DFT results

Si dangling bond (backed by two N and one O) with P in place of the Si near the interface of SiO2 on Si3N4, in the amorphous Si3N4, 0.7 Å away from interface 2 / HSE06 (remark: one site in one model; not checked against measurements) / passivation reaction energy (negative if exothermic) exchanging atoms with black P and Si (Fermi level at mid-gap of amorphous Si3N4): 0.24 eV
Si dangling bond (backed by three C) with P in place of the Si near the interface of SiO2 on the polar faces of 4H-SiC (model 3), in the 4H-SiC, 0.7 Å away from interface 1 with SiO2, Si face (0001) / r2SCAN (remark: one site in one model; not checked against measurements) / passivation reaction energy (negative if exothermic) exchanging atoms with black P and Si (Fermi level at mid-gap of 4H-SiC): -0.21 eV